crystal, symmetry, functional, hole mass (harmonic mean over directions) [m_e]
Cd3Zn2Te5, I-4m2, r2SCAN, 0.220
CdPb2S3, Imm2, r2SCAN+rVV10, 0.564